At the PET-MAD-S 1.6 (machine-learned potential) level, tetragonal MgAt<sub>2</sub> (No. 122) (remark: doubtful: it relaxed to a cell whose proportions differ from the given one's by over 8%) shows a Hill-averaged shear modulus G<sub>H</sub> of 4.72 GPa, an E<sub>Hill</sub> of 12.16 GPa, a C<sub>11</sub> of 12.94 GPa, a C<sub>12</sub> of 6.15 GPa, a C<sub>13</sub> of 8.60 GPa and a C<sub>33</sub> of 14.39 GPa. At the PET-OMat-S+D3(BJ) (machine-learned potential) level, triclinic GaAlBAs<sub>2</sub>P (No. 1) (ordered, space group P1, 56% unlike pairs) shows a Hill-averaged shear modulus G<sub>H</sub> of 51.57 GPa, an E<sub>Hill</sub> of 130.2 GPa, a max. Γ phonon freq. (computed cell) of 622.3 cm-1, an energy relative to the C2 ordering of -0.646 meV atom⁻¹, a ν (Hill average) of 0.262 and a Vickers hardness H<sub>V</sub> from an empirical formula of 7.787 GPa. At the GGA-PBEsol level, trigonal YbZn<sub>2</sub>P<sub>2</sub> (No. 164) (remark: doubtful) shows a Hill-averaged shear modulus G<sub>H</sub> of 47.27 GPa, a C<sub>11</sub> of 155.5 GPa, a ν (Hill average) of 0.254, an aggregate compressional wave velocity V<sub>P</sub> of 4.584 km/s, a shear sound speed (polycrystalline) of 2.634 km/s and a Debye temperature derived from elastic moduli of 333.4 K. At the SevenNet-l3i5 (machine-learned potential) level, trigonal Hg<sub>6</sub>S<sub>2</sub>SeTe<sub>3</sub> (No. 156) shows a Hill-averaged shear modulus G<sub>H</sub> of 9.19 GPa, an E<sub>Hill</sub> of 25.41 GPa, a C<sub>11</sub> of 49.46 GPa, a C<sub>12</sub> of 33.54 GPa, a C<sub>13</sub> of 24.93 GPa and a C<sub>33</sub> of 58.62 GPa.